Ca3Sb2P (space group P-62m, no. 189) by PBEsol (remark: doubtful) → density of electronic states g(E) within roughly 0.4 eV on either side of the Fermi level 0.178 states/eV per atom